Within r²SCAN, a Zn atom (bonded to 5 O; to 4 O without the defect; 3.95 Å from the defect) at an O vacancy holding one H (charge -1; as H on metal; the missing O was bonded to 3 In and 1 Ga; nearest metals Ga at 2.0 Å, In at 2.2 Å, In at 2.3 Å, In at 2.7 Å and In at 3.0 Å) in low-density amorphous structure of InGaZnO4 at 5.53 grams per cubic centimetre (remark: not checked against measurements; a learned potential made the glass; metals trap two of the electrons, and in HSE06 such forms are almost never as stable as charge +1; without the cell's charged background, about 0.2 eV higher per unit of positive charge; with the core hole its sign may differ) is found to have an initial-state Zn 1s binding energy relative to the average for zinc in the defect-free film of -0.35 eV and an initial-state ΔBE(Zn 1s) vs. the same atom without the defect of -0.19 eV.